Calculated properties

Task: estimate the DFT (r2SCAN) result for iron replacing lithium in LiNbO3-type LiO3Ta.
Answer: μ_Fe in the PAW sphere at defect charge state q = +2 4.10 μB, μ_Fe in the PAW sphere at defect charge state q = +1 3.65 μB, μ_Fe in the PAW sphere at defect charge state q = 0 3.23 μB and μ_Fe in the PAW sphere at defect charge state q = -1 2.96 μB